{"compound": "Pb4SnSSe4(100) surface", "space_group": "I4/m", "system": "4.8 Å thick film", "method": "r²SCAN", "mean nearest-neighbor separation [Å]": 2.830, "distance between the top and bottom atomic planes of the slab [Å]": 3.818, "shortest nearest-neighbor distance [Å]": 2.774}
{"compound": "PtPd3Ag2", "system": "(001) film, about 8 Å thick, orientation given in the ordered crystal's axes, with copper in place of the outermost silver", "method": "GGA-PBEsol", "mean nearest-neighbor separation [Å]": 2.577, "thickness d from the bottommost to the topmost atom [Å]": 6.589, "substituent–host NN distance in the slab [Å]": 2.508}
{"compound": "TiCoAs(010) surface", "space_group": "Pnma", "system": "3.7 Å thick film", "method": "r²SCAN", "mean nearest-neighbor separation [Å]": 2.355, "distance between the top and bottom atomic planes of the slab [Å]": 2.638, "shortest nearest-neighbor distance [Å]": 2.354}
{"compound": "Sc4Au3In(11-20) surface", "space_group": "R-3m", "system": "7.2 Å thick film", "method": "r²SCAN", "mean nearest-neighbor separation [Å]": 2.847, "distance between the top and bottom atomic planes of the slab [Å]": 5.894, "shortest nearest-neighbor distance [Å]": 2.740}
{"compound": "HfTi2V2N5", "space_group": "I4/mmm", "system": "(110) surface, 4.2 Å film", "method": "r²SCAN", "mean nearest-neighbor separation [Å]": 2.041, "distance between the top and bottom atomic planes of the slab [Å]": 2.470, "shortest nearest-neighbor distance [Å]": 2.025}
{"compound": "thallium monochloride (TlCl)", "space_group": "Fm-3m", "system": "(110)-oriented surface, 11.2 Å thick film", "method": "HSE", "mean nearest-neighbor separation [Å]": 3.124, "distance between the top and bottom atomic planes of the slab [Å]": 9.042, "shortest nearest-neighbor distance [Å]": 3.089}
{"compound": "strontium trisulfide (SrS3)", "space_group": "P-421m", "system": "(100)-oriented surface, 13.3 Å thick film", "method": "HSE", "mean nearest-neighbor separation [Å]": 2.301, "distance between the top and bottom atomic planes of the slab [Å]": 12.68, "shortest nearest-neighbor distance [Å]": 2.046}
{"compound": "Zn2SnAs3", "space_group": "Cc", "system": "(010) surface, 18.3 Å film", "method": "r²SCAN", "mean nearest-neighbor separation [Å]": 2.460, "distance between the top and bottom atomic planes of the slab [Å]": 16.84, "shortest nearest-neighbor distance [Å]": 2.397}
{"compound": "Ti6MoCo5(010) surface", "space_group": "Cmmm", "system": "18.8 Å thick film", "method": "r²SCAN", "mean nearest-neighbor separation [Å]": 2.514, "distance between the top and bottom atomic planes of the slab [Å]": 17.00, "shortest nearest-neighbor distance [Å]": 2.360}
{"compound": "Zr6Ga2Al", "system": "(10-10) film, about 13 Å thick (on the ordered crystal's own axes), with Si for the outermost Ga", "method": "GGA-PBEsol", "mean nearest-neighbor separation [Å]": 2.758, "thickness d from the bottommost to the topmost atom [Å]": 11.02, "substituent–host NN distance in the slab [Å]": 2.718}
{"compound": "La3Zn2(101) surface", "space_group": "I4/mmm", "system": "7.3 Å thick film", "method": "r²SCAN", "mean nearest-neighbor separation [Å]": 3.073, "distance between the top and bottom atomic planes of the slab [Å]": 6.398, "shortest nearest-neighbor distance [Å]": 3.004}
{"compound": "Li2ZrF6", "space_group": "P-31m", "system": "(10-10) surface, 12.9 Å film", "method": "HSE", "mean nearest-neighbor separation [Å]": 1.973, "distance between the top and bottom atomic planes of the slab [Å]": 11.46, "shortest nearest-neighbor distance [Å]": 1.866}
{"compound": "Pd2NiGe4", "space_group": "R-3m", "system": "(11-20) surface, 5.8 Å film", "method": "r²SCAN", "mean nearest-neighbor separation [Å]": 2.408, "distance between the top and bottom atomic planes of the slab [Å]": 4.265, "shortest nearest-neighbor distance [Å]": 2.314}
{"compound": "AuAl(010) surface", "space_group": "Pnma", "system": "7.0 Å thick film", "method": "r²SCAN", "mean nearest-neighbor separation [Å]": 2.523, "distance between the top and bottom atomic planes of the slab [Å]": 5.052, "shortest nearest-neighbor distance [Å]": 2.509}
{"compound": "SrPdSi3(100) surface", "space_group": "I4mm", "system": "8.5 Å thick film", "method": "r²SCAN", "mean nearest-neighbor separation [Å]": 2.584, "distance between the top and bottom atomic planes of the slab [Å]": 6.548, "shortest nearest-neighbor distance [Å]": 2.348}
{"compound": "Hf5Mn4Ru(110) surface", "space_group": "P4/mmm", "system": "6.7 Å thick film", "method": "r²SCAN", "mean nearest-neighbor separation [Å]": 2.744, "distance between the top and bottom atomic planes of the slab [Å]": 4.620, "shortest nearest-neighbor distance [Å]": 2.663}
{"compound": "Cs2RbMnO4(100) surface", "space_group": "Imm2", "system": "6.3 Å thick film", "method": "HSE", "mean nearest-neighbor separation [Å]": 2.098, "distance between the top and bottom atomic planes of the slab [Å]": 5.191, "shortest nearest-neighbor distance [Å]": 1.649}
{"compound": "Y4CuZn2Ga(11-20) surface", "space_group": "R-3m", "system": "9.9 Å thick film", "method": "r²SCAN", "mean nearest-neighbor separation [Å]": 2.963, "distance between the top and bottom atomic planes of the slab [Å]": 7.587, "shortest nearest-neighbor distance [Å]": 2.806}
{"compound": "TaNb2Ge6", "space_group": "C222", "system": "(001) surface, 20.2 Å film", "method": "r²SCAN", "mean nearest-neighbor separation [Å]": 2.629, "distance between the top and bottom atomic planes of the slab [Å]": 18.40, "shortest nearest-neighbor distance [Å]": 2.559}
{"compound": "aluminium orthovanadate (AlVO4)", "space_group": "Cmcm", "system": "(110)-oriented surface, 9.1 Å thick film", "method": "HSE", "mean nearest-neighbor separation [Å]": 1.691, "distance between the top and bottom atomic planes of the slab [Å]": 6.663, "shortest nearest-neighbor distance [Å]": 1.632}
{"compound": "Sc3SiSe", "system": "(100) film, about 15 Å thick (on the ordered crystal's own axes), with Y for the outermost Sc", "method": "GGA-PBEsol", "mean nearest-neighbor separation [Å]": 2.671, "thickness d from the bottommost to the topmost atom [Å]": 13.19, "substituent–host NN distance in the slab [Å]": 2.678}
{"compound": "ScAlN2", "space_group": "P3m1", "system": "(11-20) surface, 6.6 Å film", "method": "r²SCAN", "mean nearest-neighbor separation [Å]": 1.909, "distance between the top and bottom atomic planes of the slab [Å]": 5.309, "shortest nearest-neighbor distance [Å]": 1.798}
{"compound": "In2BSb3(100) surface", "space_group": "I-4m2", "system": "4.2 Å thick film", "method": "r²SCAN", "mean nearest-neighbor separation [Å]": 2.526, "distance between the top and bottom atomic planes of the slab [Å]": 4.646, "shortest nearest-neighbor distance [Å]": 2.217}
{"compound": "Ca2SnTe3", "space_group": "P-3m1", "system": "(11-20) surface, 13.4 Å film", "method": "HSE", "mean nearest-neighbor separation [Å]": 3.048, "distance between the top and bottom atomic planes of the slab [Å]": 11.51, "shortest nearest-neighbor distance [Å]": 2.943}